{"formula": "Ag₃Al", "sg": "No. 166", "xc": "PBEsol", "volume [Å³/atom]": 16}
{"formula": "Pd₆BBi₂", "sg": "No. 225", "xc": "PBEsol", "volume [Å³/atom]": 16}